- Zn2MgSe3 in Cc, no. 9: a photovoltaic cell's simulation (drift-diffusion, with HSE06's gap and AMSET on r2SCAN's bands) η_PV (450 nm laser illumination) 64.0 %, fill factor under 450 nm laser illumination 84 %, short-circuit current density J_sc normalized to laser irradiance at 450 nm 345 mA/W, open-circuit photovoltage under laser excitation at 450 nm 2.20 V